hexagonal Hf$_{2}$S (dihafnium sulfide) (P6$_{3}$/mmc)
functional: r2SCAN+SOC
average DOS within approximately ±0.2 eV of the Fermi level: 0.438 states/eV per atom

rhombohedral Au$_{3}$NbS$_{3}$Se (R3m)
functional: M06-SX
computed energy gap: 1.53 eV

rhombohedral In$_{2}$Ga$_{3}$Al$_{2}$As$_{7}$ (R3m)
functional: DFT-PBEsol
heat of formation: -0.29 eV atom⁻¹

YP5 (P21/m)
functional: DFT (r2SCAN)
computed E$_{g}$^dir: 0.996 eV

Ti2Ni4ZnAl (P-3m1), on the lattice of Hf2Ni4ZnAl
functional: DFT (r2SCAN)
c$_{33}$: 169.8 GPa
c$_{44}$: 30.60 GPa
polycrystalline Poisson's ratio ν (Hill average): 0.347
aggregate compressional wave velocity V$_{P}$: 5.178 km s⁻¹
transverse wave speed c$_{T}$ in a polycrystalline solid: 2.508 km s⁻¹
elastic-constant Debye temperature T$_{D}$: 347.2 K

paratellurite (tellurium(IV) oxide), (001) in-plane biaxial strain of +1%
functional: LAK
directionally averaged hole effective mass (harmonic mean): 2.370 m_0
median optical excitation energy: 6.713 eV
energy difference ΔE with respect to the unstrained lattice: 0.496 meV atom⁻¹
half-trace of the in-plane stress tensor (compression negative): 0.884 GPa

Zr2NiGeSi (C2/m), +2.4% biaxial strain in the (001) plane
functional: DFT (r2SCAN)
cell length a: 10.12 Å
lattice constant b: 4.001 Å
c-axis lattice parameter: 9.513 Å
mass density: 6.739 g/cm^3
mean nearest-neighbor separation: 2.515 Å
minimum distance from Ni to its nearest neighbors: 2.315 Å

tetragonal W$_{6}$PtRh (P4/mmm), uniaxial strain ε = -1% along [001]
functional: DFT (r2SCAN)
mean transverse strain ε$_{trans}$: 0.433 %